DFT results

| formula | symmetry | functional | bulk modulus [GPa] |
|---|---|---|---|
| Sr2P4O12·6H2O | P-1 | r²SCAN | 43 |
| ZrNi6Zn5 | P2/m | r²SCAN | 162 |